DFT results

| formula | symmetry | functional | atomic volume [Å3/atom] |
|---|---|---|---|
| Nb3P2 | P4/mbm | OFR2 | 15.3 |
| AlCoU | P-62m | DFT (PBEsol) | 15.9 |
| Zr4Mo3 | I4/mmm | PET-OMat-S (machine-learned potential) | 19.5 |
| TaCoNi2Si5 | Imm2 | DFT (PBEsol) | 13.6 |
| Zn2GeTiP4 | I-4 | DFT (r2SCAN) | 20.5 |
| Cr$_{5}$V$_{3}$ | Cmmm | PET-OMat-S (machine-learned potential) | 12.1 |
| Lu2SiSe | R-3m | DFT (r2SCAN) | 23.0 |
| Pt$_{4}$Ir$_{3}$ | Imm2 | DFT (PBEsol) | 14.6 |